Calculated properties

crystal	space group	case	method	remark	E$_{form}$ [eV atom⁻¹]	expt.
TaW$_2$Mo$_2$	I4/mmm	-	DFT-LDA	-	-0.08	-
NbMo	Pm$\bar{3}$m	-	PET-OMat-S (machine-learned potential)	-	-0.09	-
In2AsP	P-4m2	-	DFT (r2SCAN)	-	0.05	-
V$_2$RhPd$_2$Ga	P$\bar{3}$m1	-	DFT (PBE)	-	-0.29	-
Ga$_3$AlAs$_4$	P3m1	-	SevenNet-l3i5 (machine-learned potential)	-	-0.38	-
V4GeS8	F-43m	-	DFT (PBE)	-	-0.86	-
Pd$_2$CoNiGe$_2$	P$\bar{6}$m2	-	DFT (PBE)	doubtful: it includes the strain energy of another functional's geometry	-0.26	-
Ge2TiZrO6	P4/mmm	-	r2SCAN+rVV10	doubtful: it includes the strain energy of another functional's geometry	-2.20	-
AuPb$_2$Sn$_2$	Ccc2	-	rev-vdW-DF2	-	-0.02	-
AuCuSb	P4/nmm	-	DFT (PBEsol)	-	0.03	-
Sn$_4$C$_3$Ge	Amm2	-	SCAN	-	0.84	-
TiSnS$_2$Se$_2$	-	2D sheet	DFT-LDA	-	-0.74	-
TaTiW$_5$Mo	R3m	-	DFT (PBEsol)	-	-0.07	-
Rb$_2$LiOs$_2$O$_6$	R$\bar{3}$	-	DFT (PBE)	-	-1.22	-
Sr2FeTeO6	I4/m	-	DFT (r2SCAN)	doubtful: it includes the strain energy of another functional's geometry	-2.16	-
Mn3Ru3In2C2	P4mm	-	RPBE	doubtful: it includes the strain energy of another functional's geometry	0.05	-
SiSSe	P3m1	-	DFT-LDA	-	-0.65	-
SnMgO$_2$	P2$_1$/m	-	DFT (PBEsol)	-	-1.85	-
CaPb	P4/mmm	-	DFT-LDA	-	-0.67	formation enthalpy = -28.6 kcal/mol (298 K)
Cs2PbGeI6	Fm-3m	-	WC	doubtful: it includes the strain energy of another functional's geometry	-1.08	-
Lu$_2$InGaSe$_6$	P$\bar{3}$m1	-	PET-MAD-S 1.6 (machine-learned potential)	-	-1.01	-
Sn$_4$S$_5$Se$_3$	Cm	-	DFT-LDA	doubtful: it includes the strain energy of another functional's geometry	-0.42	-
Na$_2$Zn$_3$Te$_4$	P$\bar{4}$3m	-	PET-OMAD-S (machine-learned potential)	-	-0.41	-
Sr$_2$HfZrO$_6$	P4/mmm	-	TPSS	doubtful: it includes the strain energy of another functional's geometry	-3.38	-